Simulation summary

| compound | space group | theory | result |
|---|---|---|---|
| Mg$_8$Pt$_2$Cu intermetallic | C2/m, No. 12 | r2SCAN meta-GGA | Pt 5d partial density of states at the Fermi level per eV per Pt atom 0.13; Cu 3d partial density of states at the Fermi level per eV per Cu atom 0.049 |
| Pd2AgAu | Imma | r2SCAN meta-GGA | Pd 4d partial density of states at the Fermi level per eV per Pd atom 0.69; Ag 4d partial density of states at the Fermi level per eV per Ag atom 0.037; Au 5d partial density of states at the Fermi level per eV per Au atom 0.11 |